Simulation summary

Hf4Co (space group Ibam) was studied in DFT (PBEsol), where its lattice constant a equals 5.823 Å, its lattice constant b equals 12.85 Å, its lattice constant c equals 5.170 Å, its density equals 13.27 g/cm³ and its mean distance to the nearest neighbour equals 2.649 Å. Cu3SbTe4 (space group I-42m) (+2% (001) biaxial strain) was studied in HSE06 hybrid DFT, where its calculated band gap equals 0.00 eV. strontium indium oxide (SrIn5O8) (space group F-43m) was studied in vdW-DF-cx (remark: doubtful: it includes the strain energy of another functional's geometry), where its energy of formation equals -1.85 eV per atom. AuAlS2 (space group P42/m) was studied in r2SCAN+D3(BJ) (remark: doubtful: it relaxed to a cell whose proportions differ from the given one's by over 8%), where its hole mass (harmonic mean over directions) equals 0.772 m_e. Nb2WMo (space group P4/mmm) was studied in r2SCAN meta-GGA, where its volume equals 16.8 Å³ per atom. A nanosheet of ordered PbSe0.5Te0.5 was studied in HSE06 hybrid DFT, where its share of 589 nm light that the free film absorbs equals 19.00 % and its share of 193 nm light that the free film absorbs equals 7.141 %. ordered Ba0.5Sr0.5Zr0.5Ti0.5O3 (space group F-43m) was studied in PBEsol+U (remark: doubtful), where its hole mass (harmonic mean over directions) equals 1.191 m_e. Within TASK, Cs2NaYbCl6 (space group Fm-3m) (-2.4% biaxial strain in the (001) plane) (remark: 4f levels left out) is found to have a calculated smallest direct gap of 7.200 eV. Within rev-vdW-DF2, ZrTaSn2Te8 (space group P2/m) is found to have a volume of 31.1 Å³ per atom. Within r2SCAN+rVV10, indium gallium aluminum selenide (InGaAl4Se6) (space group Cm) (+1.12% shear, axes [010] and [001]) is found to have a calculated band gap of 1.98 eV. Within HSE06 hybrid DFT, ZnY2Pd3 intermetallic (space group P4/mmm) (-2% (001) biaxial strain) (remark: doubtful: the k-mesh, or the interpolation on it, may be too coarse) is found to have a density of states within about 0.2 eV of the Fermi level of 0.443 states/eV per atom, an energy relative to the unstrained cell of 5.882 meV/atom and a mean in-plane stress, positive in tension of -2.438 GPa. ordered InP0.875As0.125 (space group Fmm2) was studied in MACE-MPA-0+D3(BJ) (machine-learned potential), where its lowest optical phonon at the zone centre (negative if imaginary) equals 56.51 cm⁻¹. Ti3Mo2Ru5 intermetallic (space group P4/mmm) was studied in HSE06 hybrid DFT, where its calculated band gap equals 0.00 eV. Within DFT (PBEsol), Cd2PbSSe2 (space group Cm) (remark: without LO-TO splitting) is found to have a top optical phonon of 272 cm⁻¹. Zn3SSeTe (space group Imm2) (uniaxially strained by +3% along [010]) was studied in r2SCAN meta-GGA, where its volume equals 23.7 Å³ per atom. Within DFT (PBEsol), Mn6ZnSn intermetallic (space group P-6m2) (keeping the Mn6ZnGe lattice) is found to have a net moment of 0.75 μB per atom.